Simulation summary

At the r2SCAN level, the (101) surface of Mn2Cu2Sn3 [Pnma] shows a surface energy γ of 0.8 J/m2. At the r²SCAN+rVV10 level, the Cs2Au (11-28) surface [P63/mmc] shows a surface energy γ of 0.1 J/m2. According to r2SCAN, the (132) surface of ZrTcN3 [Cmcm] has a surface energy γ of 1.1 J/m2. At the r²SCAN+D4 level, a (11-20)-oriented surface of erbium dichloride (ErCl2) [R3m] shows a surface energy γ of 0.6 J/m2. According to r²SCAN+rVV10, the OsIn2Ga (100) surface [P42/mnm] has a surface energy γ of 1.5 J/m2. According to r2SCAN, the TaW2Co2NiB3 (122) surface [Amm2] has a surface energy γ of 3.1 J/m2. At the r2SCAN level, the (100) surface of Mg4W3TeO16 [P2] shows a surface energy γ of 2.9 J/m2. According to r²SCAN+rVV10, the (10-10) surface of Tl(OH)F2 [R3m] has a surface energy γ of 0.1 J/m2. According to r2SCAN, the (10-17) surface of Th2NS [R-3m] has a surface energy γ of 1.3 J/m2. According to r²SCAN+rVV10, the Th2Te3Se (100) surface [P21/m] has a surface energy γ of 0.6 J/m2. At the r2SCAN level, the Sm2Pt3Ge5 (101) surface [Ibam] shows a surface energy γ of 0.9 J/m2. According to r2SCAN, the Sc2Se2S (131) surface [C2/m] has a surface energy γ of 0.5 J/m2. According to RPBE, the super-Cmcm indium antimonide (021) surface has a surface energy γ of 0.2 J/m2. According to r2SCAN, the Pt2GaSi3 (01-15) surface [R3m] has a surface energy γ of 1.1 J/m2. At the r2SCAN level, the Ba10V6O25 (0001) surface [P-6] (remark: may be polar) shows a surface energy γ of 0.9 J/m2. According to r2SCAN, the (210) surface of Zn2Ge3O8 [P4332] has a surface energy γ of 1.2 J/m2. According to r2SCAN, the (100) surface of BiSc3Ge6Te12 [P-1] has a surface energy γ of 0.2 J/m2. At the r2SCAN level, the MgCu3 (11-26) surface [R3m] shows a surface energy γ of 1.4 J/m2. According to r2SCAN, the (100) surface of Ta35WN18 [Cm] has a surface energy γ of 3.0 J/m2. At the r2SCAN level, the Ta2ReN (10-17) surface [R-3m] shows a surface energy γ of 2.2 J/m2. According to r2SCAN, the ScVRu2 (111) surface [P4/mmm] has a surface energy γ of 2.3 J/m2. At the r2SCAN level, the (0001) surface of W2OsN [P-6m2] shows a surface energy γ of 2.7 J/m2. At the r2SCAN level, the LaNbO3 (101) surface [Pnma] shows a surface energy γ of 1.1 J/m2. According to r²SCAN+rVV10, the CsTl3F4 (210) surface [Pm] has a surface energy γ of 0.2 J/m2.